[DFT (PBEsol)] Ag2Ba2AsSb in P-6m2, (11-20)-oriented surface, 4.7 Å thick film: valence band maximum below the vacuum level = 3.60 eV
[HISS] Pd3Ta in Pmmn, (100)-oriented surface, 4.5 Å thick film: N(E) within ~0.2 eV of EF = 0.424 states/eV per atom